Calculated properties

| Compound | Symmetry | System | Theory | Remark | Result |
|---|---|---|---|---|---|
| a-HfO2 (6.7 OH/nm²) | - | reaction O-H* + HfCpCl3 → O-Hf(C5H5)Cl2* + HCl (HfCpCl3 = trichloro(cyclopentadienyl)hafnium) at a full inhibitor layer of (dimethylamino)trimethylsilane (bound by SiMe3(NMe2) + H* → SiC3H9* + C2H7N; 2.5 per nm²), less one molecule per cell,, surface cell area 1.19 nm² | optB88-vdW//r2SCAN+rVV10 | not checked against measurements; one patch of a glass that a learned potential made | ETS − E(separated reactants) -0.20 eV; activation barrier relative to the adsorbed state 1.13 eV; change in transition-state energy on inhibition, inhibited minus uninhibited, most favourable site on each surface 0.99 eV; reaction energy before product desorption, relative to the separated reactants -0.43 eV; E(separated products) − E(separated reactants) -0.23 eV |
| H-passivated Si(110) (one H per top Si atom) in which 7.2 H/nm² have been swapped for Br | - | 1.25 nm² supercell | rev-vdW-DF2//r2SCAN+rVV10 | a rebuilt layer, which a real surface needn't reach; r2SCAN+rVV10 missed its lab check on level shifts | surface-modification-induced change in vacuum level relative to the electrostatic potential at the slab center 0.76 eV |
| ZnO | - | complex of F incorporated on the O sublattice and Sn incorporated on the Zn sublattice (F_{O}–Sn_{Zn}), charge +1, atom: Sn with 3 O at 2.09 to 2.10 Å, part of the defect | r²SCAN | - | ground-state q_Bader(Sn) 1.42 e |
| gaseous AlMe3(AsH3) | - | name: (arsine)trimethylaluminium | r2SCAN-D4//ωB97X-D3(BJ) | not checked against measurements | IP_vert 8.74 eV; adiabatic ionization energy 8.00 eV; EA (adiabatic, anion made up of loosely associated fragments) 0.55 eV; VDE (fragmented anion, loosely held together) 2.66 eV |
| Cr adatom on free-standing DV-graphene with 4 rim C atoms exchanged for O | - | - | r2SCAN+rVV10 | this method missed its lab check | Eb at the lowest-energy site, relative to the free atom (positive = bound) 1.54 eV; lowest-energy-site energy with respect to bulk chromium 2.21 eV; most favourable site energy, adatom on the perfect sheet taken as zero -1.12 eV |
| the aqueous cleavage of the Si-O bond of Si(CH(CH3)2)(OH)2-OSiH3 (a cluster model of a low-k film or a silane's monolayer) by HF with H3O⁺ | - | 3 further explicit waters, etchant at 1 mol/L, its parts already together, an alternative to the lowest path found, associative path | r2SCAN-D4/SMD//B3LYP-D4 | this method missed its lab check | activation free energy at 25 °C (largest rise from the reactants or any earlier minimum) 67.9 kJ mol⁻¹ |
| Y/Nb co-doped tetragonal Hf0.5Zr0.5O2 (P42/nmc) with 12.5% Y and 12.5% Nb on the cation sites | - | zero external stress, random alloy modelled by one Hf12Zr12Y4Nb4O64 SQS | GGA-PBEsol | not checked against measurements | computed Eg (counting any defect levels) 3.28 eV |
| aqueous conversion of [Cu(H3SiO4)(OH)(H2O)3] (square pyramidal, doublet, ligand bound by 1 O, protonated at O ×3) to [Cu(H2SiO4)(H2O)2] (square planar, doublet, ligand bound by 2 O, protonated at O ×2) | - | balanced by liquid water; ligand, in any protonation state: silicate | r2SCAN-D4/SMD//B3LYP-D4 with no outer waters | not checked against measurements | change in standard Gibbs free energy at 25 °C 9.8 kJ mol⁻¹ |
| [Pt(OH)6]²⁻(aq) + Cl⁻(aq) + H⁺(aq) ⇌ [PtCl(OH)5]²⁻(aq) + H2O | - | - | LC-ωPBE-D3(BJ)/SMD//B3LYP-D4 with no outer waters and a literature proton hydration energy | not checked against measurements, and ωB97M-V/SMD's mean absolute error on binding constants is 8.1 log units | decimal logarithm of the equilibrium constant K at 25 °C 17.2 |
| coincidence interface of Rh(111) with N-terminated TiN(111) | - | lattices matched 16:13 by surface cells, in-plane rotation 13.9°, TiN lattice strained to fit by -0.4% and -0.4% | GGA-PBEsol | not checked against measurements; an idealized interface | W_sep for cleavage within the Rh, interfacial Rh layer left on the interface 4.82 J/m2 |
| the reaction HCOOH* → HCO* + OH* on Mo(111) | - | - | optB88-vdW//rev-vdW-DF2 | the same calculation in rev-vdW-DF2 missed its lab check | intrinsic activation energy of the surface step, from the adsorbed reactant 0.08 eV; transition-state level on the energy profile, with the gas-phase reactant as zero -1.69 eV |
| MgO | - | C diffusing interstitially, path: the lowest for long-range travel, charge +4 | r²SCAN | not checked against measurements | migration barrier Em 2.64 eV; activation volume for migration (positive when the barrier increases with pressure) 5.0 Å³; strain derivative of the migration barrier for biaxial strain in the (001) plane (tensile positive), minimum over orientations -299 meV/%; highest slope of migration energy vs. tensile biaxial strain in the (001) plane among hop orientations 41 meV/%; minimum strain derivative of the migration barrier over orientations, uniaxial stress along [110] (tensile strain positive) -214 meV/%; maximum strain derivative of the migration barrier over orientations, uniaxial stress along [110] (tensile strain positive) 24 meV/% |
| V3GeC | Cmcm | at the r2SCAN equilibrium geometry, lattice constants ordered a < c < b | PBEsol + Boltzmann transport with a constant relaxation time | the same calculation in r2SCAN missed its lab check on Hall coefficients for a constant mean free path; so anisotropic that a polycrystal's value can lie far from the mean | weak-field ordinary Hall coefficient at 295 K with the magnetic field along the a axis -1.81 ×10⁻¹⁰ m³/C; ordinary Hall effect (OHE) coefficient in a weak b-axis magnetic field at 295 K (negative for electrons) -1.05 ×10⁻¹⁰ m³/C; low-field ordinary Hall coefficient RH at 295 K for B ∥ c -8.58 ×10⁻¹⁰ m³/C; ordinary Hall coefficient R0 in the weak-field limit at 295 K, averaged over directions (negative for electron-like carriers) -3.82 ×10⁻¹⁰ m³/C |
| alpha-quartz SiO2 | P3221 | Re on Si's site, charge -1, spin 2, about C2 symmetry, nucleus: Re with 4 O at 1.95 to 1.98 Å, part of the defect and with the most spin | DD-PBE0 on HSE06 geometries | the ground state is unsure | net spin within the atom's Voronoi cell 3.233 electrons |
| gas-phase dissociation CoCp(CO)(PH3) → CoCp(PH3) + CO | - | - | PBE0-D3(BJ)//ωB97X-D3(BJ) | not checked against measurements | bond dissociation energy (BDE) at 0 K 1.32 eV |
| adsorbate-free Cu(111) | - | band of the symmetric C-H stretch of CH2 bonded to C and S (one mode per cell) at the reacting site after the step EtSH → SEt* + H* (EtSH dissociates at a bond to H), 0.9 nm² surface cell | rev-vdW-DF2 | not checked against measurements; the product may have lower forms | infrared band strength per cell for out-of-plane polarisation 0.2 km/mol |